crystal & system & functional & remark & calculated mean position of the majority-spin Nb d level in the band gap with respect to the valence band top [eV] & calculated E$_{d}$,min − E$_{V}$ for the majority-spin Nb d level in the gap [eV] & calculated E$_{top}$ of the majority-spin Nb d gap level − E$_{VBM}$ [eV] & occupation of the in-gap Nb d level in the majority-spin channel [%] & Nb site-projected fraction of the majority-channel Nb d-like gap level [%] \\
\hline
MgZnO2 (Pmc21) with Nb on 12.5% of the Zn sites (2.6×10²¹ cm⁻³) & ordered alloy, periodic array of neutral dopants, at the undoped r2SCAN lattice, site symmetry m, no spin-orbit coupling & r²SCAN & not checked against measurements; the host is distorted throughout the cell; another form is close in energy, and other methods may prefer it & 3.30 & 3.27 & 3.33 & 100 & 80 \\